Simulation summary

## hydroxylated α-cristobalite SiO₂(101) with 4.9 single silanols per nm², reaction O-SiMe2(NMe2)* + N2O → O-SiMe(NMe2)(OMe)* + N2 (oxidant's insertion; following O-H* + SiMe2(NMe2)2 → O-SiMe2(NMe2)* + HNMe2; the grafted Si is bonded to one O of the surface), cell cross-section 1.63 nm² parallel to the surface
transition-state theory on r2SCAN+rVV10 results
remark: not checked against measurements
log10 of the rate constant of crossing the barrier in s⁻¹ (from the adsorbed state, 300 °C): -10.7
log10 of the rate constant of crossing the barrier in s⁻¹ (from the adsorbed state, 400 °C): -7.3

## otherwise clean Si(001)-2×1, with one P atom just under the site, reaction H* + H* → H2(g) (recombinative desorption) at the two atoms of one dimer (Si-H and Si-H), 2.36 nm² cell
transition-state theory on rev-vdW-DF2//r2SCAN+rVV10 results
remark: r2SCAN+rVV10 missed its lab check on barriers
log10 of the rate constant of crossing the barrier in s⁻¹ (400 °C): -4.4
log10 of the rate constant of crossing the barrier in s⁻¹ (600 °C): -0.3
log10 of the rate constant of crossing the barrier in s⁻¹ (800 °C): 2.3
log10 of the rate constant of crossing the barrier in s⁻¹ (1000 °C): 4.1

## bare monoclinic HfO2(-111), ligand transfer O* + NbCl5 → O-NbCl4* + Cl*, which hands Cl to a top Hf atom (originally bonded to 6 O), 1.31 nm² cell
transition-state theory on ωB97M-V//r2SCAN+rVV10 results
remark: not checked against measurements; a higher saddle may lie on the way
log10 of the rate constant of crossing the barrier in s⁻¹ (from the adsorbed state, 150 °C): 7.5
log10 of the rate constant of crossing the barrier in s⁻¹ (from the adsorbed state, 250 °C): 8.5
log10 of the rate constant of crossing the barrier in s⁻¹ (from the adsorbed state, 350 °C): 9.1

## strained Si(001)-2x1:H (−1.5% in-plane, negative for compression), reaction Ge (second layer) + Si (top layer) → Ge (top layer) + Si (second layer) (direct exchange between the top two layers; the two bonded atoms swap places directly, with no adatom or vacancy to help), cell cross-section 2.29 nm² parallel to the surface
transition-state theory on RPBE//r2SCAN+rVV10 results
remark: not checked against measurements; a spin crossing wasn't calculated; a structure isn't fully relaxed; its electronic state is in doubt
log10 of the rate constant of crossing the barrier in s⁻¹ (400 °C): -9.4
log10 of the rate constant of crossing the barrier in s⁻¹ (600 °C): -4.0
log10 of the rate constant of crossing the barrier in s⁻¹ (800 °C): -0.6
log10 of the rate constant of crossing the barrier in s⁻¹ (1000 °C): 1.7

## otherwise clean GaAs(110), reaction H* + H* → H2(g) (recombinative desorption) at two top atoms that surface each other across a trough (Ga-H and As-H), 1.35 nm² cell
transition-state theory on RPBE//r2SCAN+rVV10 results
remark: r2SCAN+rVV10 missed its lab check on barriers
log10 of the rate constant of crossing the barrier in s⁻¹ (400 °C): 9.3
log10 of the rate constant of crossing the barrier in s⁻¹ (550 °C): 10.0
log10 of the rate constant of crossing the barrier in s⁻¹ (700 °C): 10.4

## otherwise H-covered Si(001)-(2×1) with SB steps (rebonded), reaction PH3(g) → PH2* + H* (dissociative adsorption) at the two atoms of the upper terrace's last dimer (bare Si and bare Si), cell cross-section 4.73 nm² parallel to the surface
transition-state theory on r2SCAN+rVV10 results
remark: this method missed its lab check on barriers
log10 of the rate constant of crossing the barrier in s⁻¹ (from the adsorbed state, 800 °C): 10.4
log10 of the rate constant of crossing the barrier in s⁻¹ (from the adsorbed state, 1000 °C): 10.7

## stepped (000-1) surface of 4H-SiC (bilayer step height), all other surface sites capped by H, reaction C3H8(g) → CH(CH3)2* + H* (dissociative adsorption) at two neighbouring atoms of a step's edge (bare Si and bare Si), cell cross-section 2.62 nm² parallel to the surface
transition-state theory on ωB97M-V//r2SCAN+rVV10 results
remark: r2SCAN+rVV10 missed its lab check on barriers; a spin crossing wasn't calculated; a structure isn't fully relaxed
log10 of the rate constant of crossing the barrier in s⁻¹ (from the adsorbed state, 1100 °C): 10.7

## β-Si3N4(0001) with 6.0 F and 6.0 NH per nm², ligand transfer F* + Si(CH3)4 → CH3* + SiF(CH3)3, which hands CH3 to a top Si atom (originally bonded to 3 N and 1 F), 1.50 nm² cell
transition-state theory on rev-vdW-DF2//r2SCAN+rVV10 results
remark: r2SCAN+rVV10 missed its lab check on barriers; a lower path may exist
log10 of the rate constant of crossing the barrier in s⁻¹ (from the adsorbed state, 150 °C): -26.7
log10 of the rate constant of crossing the barrier in s⁻¹ (from the adsorbed state, 250 °C): -19.2
log10 of the rate constant of crossing the barrier in s⁻¹ (from the adsorbed state, 350 °C): -14.1

## clean strained-Si (001) surface (2×1, −3.0% in-plane strain), reaction Sn (adatom) + Si (top layer) → Sn (top layer) + Si (adatom) (an adatom's exchange into the top layer), cell cross-section 2.22 nm² parallel to the surface
transition-state theory on HSE06-D3(BJ)//r2SCAN+rVV10 results
remark: not checked against measurements
log10 of the rate constant of crossing the barrier in s⁻¹ (400 °C): 0.5
log10 of the rate constant of crossing the barrier in s⁻¹ (600 °C): 3.3
log10 of the rate constant of crossing the barrier in s⁻¹ (800 °C): 5.1
log10 of the rate constant of crossing the barrier in s⁻¹ (1000 °C): 6.3

## otherwise hydrogen-covered germanium (110) surface, reaction CH3* + H* → CH4(g) (recombinative desorption) at two bonded surface atoms (Ge-CH3 and Ge-H), cell cross-section 1.36 nm² parallel to the surface
transition-state theory on r2SCAN+rVV10 results
remark: this method missed its lab check on barriers; a higher saddle may lie on the way; the surface rearranged as it relaxed
log10 of the rate constant of crossing the barrier in s⁻¹ (300 °C): -8.6
log10 of the rate constant of crossing the barrier in s⁻¹ (400 °C): -5.3
log10 of the rate constant of crossing the barrier in s⁻¹ (500 °C): -2.9

## clean Al-adatom AlN(000-1)-(2×2) surface, reaction NH3(g) → NH2* + H* (dissociative adsorption; NH2 goes to the Al adatom and H to the N rest atom) at an adatom and the nearest rest atom (bare Al and bare N), cell cross-section 1.00 nm² parallel to the surface
transition-state theory on rev-vdW-DF2//r2SCAN+rVV10 results
remark: r2SCAN+rVV10 missed its lab check on barriers
log10 of the rate constant of crossing the barrier in s⁻¹ (from the adsorbed state, 1100 °C): 11.0
log10 of the rate constant of crossing the barrier in s⁻¹ (from the adsorbed state, 1350 °C): 11.1
log10 of the rate constant of crossing the barrier in s⁻¹ (from the adsorbed state, 1600 °C): 11.2

## a-Al₂O₃ with an areal fluorine density of 7.2×10¹⁴ cm⁻², ligand transfer F* + AlCl(CH3)2 → Cl* + AlF(CH3)2, which hands Cl to a top Al atom (originally bonded to 2 O and 2 F), simulation cell with a 1.11 nm² cross-section parallel to the surface
transition-state theory on RPBE//r2SCAN+rVV10 results
remark: r2SCAN+rVV10 missed its lab check on barriers; a higher saddle may lie on the way; one patch of a glass that a learned potential made; the products lie above the transition state; the surface is metastable, as it has a lower form
log10 of the rate constant of crossing the barrier in s⁻¹ (from the adsorbed state, 150 °C): 4.0
log10 of the rate constant of crossing the barrier in s⁻¹ (from the adsorbed state, 250 °C): 5.7
log10 of the rate constant of crossing the barrier in s⁻¹ (from the adsorbed state, 350 °C): 6.8